With PBEsol, we obtain for neutral In_Al in indium gallium aluminum antimonide (InGa₂AlSb₄) in No. 121 (32-atom cell, from the pure elements) a formation energy of 0.20 eV.
With r2SCAN+SOC, we obtain for I substituting for Te (4-fold site) in Sc3Te4 in Pbam (1 in 16) a density of states within about 0.4 eV of the Fermi level of 0.447 states/eV per atom.
Calculations on neutral As_Ga (next to 3 As and 1 Sb) in InGaAsSb in No. 1 (32-atom cell, from the pure elements) with HSE06 (remark: doubtful: it includes the strain energy of another functional's geometry) yield a formation energy of 1.68 eV.
Calculations on hafnium oxide (Hf₂O) in No. 58 with r2SCAN yield a density of states within about 0.4 eV of the Fermi level of 0.318 states/eV per atom, a shear modulus (Hill average) of 120.1 GPa, a Young's modulus (Hill average) of 295.5 GPa, a Poisson's ratio (Hill average) of 0.230, a longitudinal speed of sound in a polycrystal of 5.029 km/s and a transverse speed of sound in a polycrystal of 2.978 km/s.